HSE06 on r²SCAN geometries run on non-crystalline In-Ga oxide of metal composition In:Ga = 1:2, Ga atom (bonded to 5 O at 1.85 to 2.05 Å), pristine structure from quench run 3 (remark: such values missed their lab check; a learned potential made the glass) finished: C_Q(⁷¹Ga) = 26.9 MHz
HSE06 on r²SCAN geometries run on non-crystalline In-Ga oxide of metal composition In:Ga = 1:5, Ga atom (neighbours O at 1.80, 1.83 and 1.85 Å; H at 1.71 Å; nearest metal Ga at 3.04 Å; 1.71 Å from the defect) at an O vacancy holding two H (charge +2; as one H on metal and a hydroxyl; the missing O was bonded to 3 Ga; nearest metals Ga at 1.9 Å, Ga at 1.9 Å, Ga at 3.1 Å, Ga at 3.8 Å and Ga at 3.9 Å) (remark: such values missed their lab check; a learned potential made the glass) finished: C_Q(⁷¹Ga) = 21.1 MHz, quadrupolar asymmetry parameter ηQ = 0.57